Simulation summary

The (10-10) surface of wurtzite AlAs (P63mc) (10.5 Å film) was studied in r²SCAN, where its valence band maximum below the vacuum level equals 5.61 eV. Experimentally, AlAs (F-43m) has an ionisation energy of 6 eV.

Within r²SCAN, a 2D sheet of Sn2ZnO3 (remark: doubtful: it relaxed to a cell whose proportions differ from the given one's by over 8%) is found to have a valence band maximum below the vacuum level of 5.48 eV.

A 2D sheet of CrAsS4 was studied in GGA-PBE (remark: not the ground state), where its valence band maximum below the vacuum level equals 5.86 eV.

A 2D sheet of α-PbO (P4/nmm, tetragonal) (4 layers thick) was studied in GGA-PBE, where its valence band maximum below the vacuum level equals 4.13 eV.

the (001) rocksalt RbCl surface (d_slab = 16.3 Å) was studied in GGA-PBEsol, where its valence band maximum below the vacuum level equals 6.05 eV.

Within PBE+D3(BJ), the (11-20) LiInTe2 surface (P3m1, trigonal) (d_slab = 4.6 Å) is found to have a valence band maximum below the vacuum level of 5.66 eV.

Within HSE, the (11-20) surface of Li2SnN2 (P-3m1) (4.9 Å film) is found to have a valence band maximum below the vacuum level of 4.91 eV.

The (100) surface of ZrO2 (Pca21) (10.5 Å film) was studied in GGA-PBEsol (remark: doubtful: the cells may differ in a second way, such as a distortion that only some of them made, so their differences needn't come from the stated change), where its valence band maximum below the vacuum level equals 7.33 eV.